| compound | system | method | remark | result |
|---|---|---|---|---|
| amorphous InGaZnO4 with a low mass density of 5.24 g cm⁻³ | In atom (bonded to 5 O at 2.03 to 2.29 Å), undefected host, quenched structure no. 1 | r2SCAN with semicore states | such values missed their lab check, which had only other elements; a learned potential made the glass | quadrupole coupling C_Q of ¹¹⁵In -243 MHz |
| amorphous form of In2O3 | In atom (neighbours O at 2.08, 2.09, 2.14, 2.18 and 2.20 Å; nearest metal In at 3.16 Å; 2.32 Å from the defect) at an O vacancy (charge +2; the missing O was bonded to 4 In; nearest metals In at 2.3 Å, In at 2.5 Å, In at 2.5 Å, In at 2.6 Å and In at 3.1 Å) | LAK on r2SCAN geometries | such values missed their lab check, which had only other elements; a learned potential made the glass | quadrupole coupling C_Q of ¹¹⁵In -200 MHz; field-gradient asymmetry η 0.60 |
| amorphous multicomponent oxide with In, Ga and Zn cations in a mole ratio of 10:1:1 | In atom (neighbours O at 2.06, 2.06, 2.06, 2.10 and 2.40 Å; nearest metal In at 3.17 Å; 2.39 Å from the defect) at an O vacancy (charge +2; the missing O was bonded to 3 In; nearest metals In at 1.7 Å, In at 2.3 Å, In at 2.4 Å, In at 3.1 Å and In at 3.3 Å) | LAK on r2SCAN geometries | such values missed their lab check, which had only other elements; a learned potential made the glass; includes a lasting rearrangement of the glass | quadrupole coupling C_Q of ¹¹⁵In -132 MHz; field-gradient asymmetry η 0.65 |
| amorphous multicomponent oxide with In, Ga and Zn cations in a mole ratio of 3:1:2 | In atom (bonded to 6 O; 3.29 Å from the defect) at interstitial H (charge -1; as H on metal; nearest metals Zn at 1.6 Å, Zn at 1.7 Å, Ga at 3.1 Å, In at 3.3 Å and In at 3.3 Å) | r²SCAN | such values missed their lab check, which had only other elements; a learned potential made the glass; usually not the lowest form at this charge | quadrupole coupling C_Q of ¹¹⁵In -204 MHz; field-gradient asymmetry η 0.70 |
| amorphous In-Ga oxide (In:Ga = 2:1) | In atom (bonded to 6 O; 3.88 Å from the defect) at an O vacancy holding one H (charge +1; as H on metal; the missing O was bonded to 2 In and 1 Ga; nearest metals In at 2.0 Å, In at 2.1 Å, Ga at 2.8 Å, In at 3.1 Å and Ga at 3.2 Å) | HSE06 on r2SCAN geometries | such values missed their lab check, which had only other elements; a learned potential made the glass; includes a lasting rearrangement of the glass | quadrupole coupling C_Q of ¹¹⁵In -390 MHz |
| amorphous In-Ga oxide (In:Ga = 3:1) | In atom (bonded to 6 O; 3.70 Å from the defect) at an O vacancy (charge +2; the missing O was bonded to 3 In; nearest metals In at 2.2 Å, In at 2.3 Å, In at 2.3 Å, In at 3.6 Å and In at 3.6 Å) | LAK on r2SCAN geometries | such values missed their lab check, which had only other elements; a learned potential made the glass | quadrupole coupling C_Q of ¹¹⁵In 179 MHz |
| amorphous multicomponent oxide with In, Ga and Zn cations in a mole ratio of 4:2:3 | In atom (bonded to 5 O at 2.06 to 2.38 Å), undefected host, quenched structure no. 4 | LAK on r2SCAN geometries | such values missed their lab check, which had only other elements; a learned potential made the glass | quadrupole coupling C_Q of ¹¹⁵In 100 MHz |